Compound  Space group  System  Method  Remark  Result
Cu2PtFe  P4mm, #99  (110)-oriented surface, 9.5 Å thick film  DFT-LDA  doubtful: it includes the strain energy of another functional's geometry  surface formation energy 2.29 J/m²
CoPt2Ni9  P4/mmm  Mn substituting for Pt, 1 in 8  DFT (PBEsol)  -  DOS near E_F (about ±0.4 eV) 1.419 states/eV per atom; DOS spin polarization near E_F -53.42 %; total magnetization of the cell 35.95 Bohr magnetons; largest on-site spin moment 3.243 Bohr magnetons
Zr2Mg3  R-3m, #166  Cd_Mg (next to 9 Mg and 3 Zr), Cd doping level: 8.33%  r²SCAN+SOC  -  DOS near E_F (about ±0.4 eV) 0.702 states/eV per atom
Sc2GeSe  P4/mmm, #123  -  SevenNet-0 (machine-learned potential)  -  Voigt–Reuss–Hill shear modulus 20.87 GPa; VRH Young's modulus 57.56 GPa; elastic stiffness constant C11 110.3 GPa; elastic stiffness constant C12 104.5 GPa; elastic stiffness constant C13 24.38 GPa; elastic stiffness constant C33 184.8 GPa